Computed values

1. GaAl3N4 (C2/m): AM05 electron effective mass 0.38 m_e
2. galena (lead monosulfide) (Fm-3m): PBEsol electron effective mass 0.14 m_e [measured: electron mass 0.16 m_e (halite, density-of-states)]
3. W3MoSe8 (P-6m2): LAK electron effective mass 0.52 m_e
4. Sc2InN3 (P-3m1), at p = 4.5 GPa: revPBE electron effective mass 0.51 m_e
5. CdBe3Te4 (Cm): LAK electron effective mass 0.47 m_e
6. Zn2CdGa2GeO8 (Cm), -0.5% [010] uniaxial strain: WC electron effective mass 0.16 m_e
7. Hf2Ti2S7Se (Cm): r2SCAN (remark: doubtful) electron effective mass 0.53 m_e
8. ordered WS1.5Te0.5 (P3m1), -3.6% [1-100] uniaxial strain: PBE+D3(BJ) electron effective mass 0.50 m_e
9. Zr3GeO8 (C2/m): PBE electron effective mass 0.62 m_e
10. Al4PN3 (Cm): r2SCAN electron effective mass 0.28 m_e
11. BeLa2Sb2Te (P-6m2): PBE electron effective mass 0.58 m_e
12. InGaAl2O6 (Cm), ε_biax = -0.75% in the (010) plane: PBEsol electron effective mass 0.30 m_e
13. Pb2ZrTiO6 (P4/mmm): mBJ (remark: doubtful) electron effective mass 1.03 m_e
14. ScCu4In3O8 (C2/m): PBE electron effective mass 0.52 m_e
15. PbMgSeTe (P3m1): PBE electron effective mass 0.39 m_e
16. ordered Mg0.25Zn0.75O (Cc), ε_biax = -3% in the (001) plane: LDA electron effective mass 0.23 m_e